Computed values

1. Ge1 Tc2 [I4/mmm]: DFT (r2SCAN) enthalpy of formation -0.11 eV/atom
2. Cu1 Fe1 La2 O6 [R-3]: HSEsol enthalpy of formation -2.47 eV/atom
3. Fe1 O6 Sb1 Zr1 [P42nm]: r2SCAN+U enthalpy of formation -2.37 eV/atom
4. Be1 Cl4 Li2 [Pnma]: DFT (r2SCAN) enthalpy of formation -1.90 eV/atom; vs measured: Be1 Cl4 Li2 (phase not stated): formation enthalpy -1320 kJ/mol (298 K)
5. Ag3 F6 Sr1 [Cmmm]: hybrid DFT (HSE06) enthalpy of formation -1.99 eV/atom
6. Ba1 Be3 O4 [P-62c]: DFT (r2SCAN) enthalpy of formation -2.94 eV/atom
7. Ni2 O9 V4 [Cc]: r2SCAN+U+rVV10 enthalpy of formation -2.15 eV/atom
8. Mn1 Pt2 [I41/amd]: DFT (r2SCAN) enthalpy of formation -0.60 eV/atom
9. alpha-Ga4GeO8 [C2/m]: DFT (r2SCAN) enthalpy of formation -2.02 eV/atom
10. nickelskutterudite (NiAs3) [Im-3]: r2SCAN+rVV10 enthalpy of formation -0.20 eV/atom
11. Fe4 Ni15 Si1 [P4/mmm]: DFT (r2SCAN) enthalpy of formation -0.18 eV/atom
12. In1 Ru2 V1 [P4/mmm]: DFT (r2SCAN) enthalpy of formation -0.28 eV/atom
13. B1 C1 Sc1 [P63/mmc]: DFT (r2SCAN) enthalpy of formation -0.66 eV/atom
14. ordered AlAs0.5P0.5 [P-4m2]: DFT (r2SCAN) enthalpy of formation -0.68 eV/atom
15. Zn3MnCr8Se16 [R3m]: DFT (r2SCAN) enthalpy of formation -0.88 eV/atom
16. In2 O5 Ti1 [Pnma]: DFT (r2SCAN) enthalpy of formation -2.40 eV/atom
17. Fe9 La1 Si4 [I4/mcm]: DFT (r2SCAN) enthalpy of formation -0.29 eV/atom
18. half-Heusler LiZnP: DFT (r2SCAN) enthalpy of formation -0.52 eV/atom
19. ordered Hf0.75Zr0.25O2 [P1]: hybrid DFT (HSE06) enthalpy of formation -3.60 eV/atom
20. As4 Cd1 Ge1 In2 [I-42m]: DFT (r2SCAN) enthalpy of formation -0.26 eV/atom
21. N6 Ta1 Ti5 [C2/m]: DFT (r2SCAN) enthalpy of formation -1.81 eV/atom
22. Cs4 Se9 Sn3 Sr1 [R3]: r2SCAN+rVV10 enthalpy of formation -1.16 eV/atom
23. ordered Mg0.75Cd0.25Te [P-4m2]: hybrid DFT (HSE06) enthalpy of formation -0.93 eV/atom
24. Se2 Te1 Tl1 [P-1]: r2SCAN+rVV10 enthalpy of formation -0.17 eV/atom
25. S1 Si1 Te1 [C2/m]: r2SCAN+rVV10 enthalpy of formation -0.38 eV/atom
26. Bi1 Ge1 Li1 Te3 [P3m1]: r2SCAN+D4 enthalpy of formation -0.40 eV/atom
27. Cu1 In1 Ti2 [I4/mmm]: DFT (r2SCAN) enthalpy of formation -0.19 eV/atom
28. K1 O7 V3 [C2/m]: r2SCAN+U enthalpy of formation -2.45 eV/atom
29. Al1 Fe1 H6 Li1 [R3]: DFT (r2SCAN) enthalpy of formation -0.04 eV/atom
30. Ba3 N8 O6 P6 [P-3]: r2SCAN0 enthalpy of formation -1.86 eV/atom
31. Al1 P1 Se1 Zn1 [R3m]: DFT (r2SCAN) enthalpy of formation -0.79 eV/atom
32. TlGeS2 [Pnma]: r2SCAN+rVV10 enthalpy of formation -0.46 eV/atom